DFT results

PtBiSn₆ (R3̄, #148) by LDA -> calculated electronic band gap 0.00 eV
K₂MnCl₄Br₂ (I4/mmm, #139) by LDA (remark: doubtful) -> direction-averaged hole mass m_h (harmonic mean) 1.160 m_e